1. BaCaSn in P-1: BEEF-vdW (remark: doubtful: it relaxed to a cell whose proportions differ from the given one's by over 8%) calculated Eg 0.00 eV